DFT results

According to harmonic transition-state theory on RPBE//rev-vdW-DF2, the reaction CH3NH2* → CH3NH* + H* on Ru(0001) has a log10 of the forward rate constant in s⁻¹ (200 °C) of 0.1, a log10 of the forward rate constant in s⁻¹ (300 °C) of 2.3, a log10 of the forward rate constant in s⁻¹ (400 °C) of 3.9, a log10 of the backward rate constant in s⁻¹ (300 °C, per site at unit coverages) of 1.6 and a log10 of the reaction probability per collision from the gas (300 °C) of -9.4.

According to harmonic transition-state theory on rev-vdW-DF2, the surface reaction (CH$_{3}$)$_{3}$CN_ads → CH$_{3}$C(CH$_{2}$)(CH$_{3}$)N_ads + H_ads on Mo(110) with 7.1 × 10¹⁴ cm⁻² of preadsorbed Cl (surface cell area 1.12 nm²) (remark: this method missed its lab check on clean surfaces' barriers; the layer rearranges into a higher form than its reference, and a lower one may exist) has a log10 of the forward rate constant in s⁻¹ (200 °C) of 3.6, a log10 of the forward rate constant in s⁻¹ (300 °C) of 5.2, a log10 of the forward rate constant in s⁻¹ (400 °C) of 6.3 and a log10 of the backward rate constant in s⁻¹ (300 °C, per site at unit coverages) of 9.3.